Compound; System; Functional; Remark; ΔG_RC relative to isolated reactants (T = 25 °C) [kJ mol⁻¹]; Gibbs activation energy ΔG‡ of TS1 measured from the separate reactants (2 H transfers with formation of the Ge-O bond, 25 °C) [kJ mol⁻¹]; Gibbs free energy of the intermediate (adduct) relative to the separated reactants at 25 °C [kJ mol⁻¹]; Second transition-state free energy at 25 °C for germanium–oxygen bond formation with hydrogen transfer and cleavage of the Ge–Ge and O–O bonds, referenced to infinitely separated reactants [kJ mol⁻¹]; Gibbs energy ΔG of the post-reactive complex relative to the reactants at infinite separation (25 °C) [kJ mol⁻¹]
Ge–Ge bond oxidation in GeHF2-GeH3 (a germanium cluster model) by H2O2 in aqueous solution; with 3 extra water molecules treated explicitly, 1 mol L⁻¹ etchant, oxidation via a multistep mechanism; ωB97M-V/SMD//B3LYP-D4; this method missed its lab check; 23.4; 62.8; 50.4; 117.9; -355.0